{"formula": "spinel CdRh₂O₄", "case": "neutral vacancy on the Rh sublattice, 28-atom supercell", "xc": "HSE06", "remark": "doubtful: a hybrid seldom loses a moment, so this one has probably kept a false state from its start", "theoretical widest DOS gap near the Fermi level E_F [eV]": 1.130, "theoretical energy of the lowest unoccupied state relative to the highest occupied state [eV]": 0.000, "M_tot per cell [μB]": 0.000, "max. atomic spin moment m_s [μB]": 0.040}
{"formula": "monoclinic Al₃GaTeSeS₂", "sg": "Cm", "xc": "r2SCAN+D3(BJ)", "threshold energy for strong absorption (10 per micrometer) [eV]": 2.983, "reflectance at 589 nm [%]": 23.54, "refractive index at 589 nm": 2.884, "imaginary refractive index (589 nm)": 0.027, "refractive index at 193 nm": 2.094, "imaginary refractive index (193 nm)": 2.441}